We ran r2SCAN on FeNiPdV (P2/m) (remark: doubtful) and found that its lowest zone-centre optic mode frequency (negative when imaginary) is 109.9 1/cm.

When NiO4V (P2/c) is calculated with PBEsol, the formation energy from the elements is -1.68 eV per atom.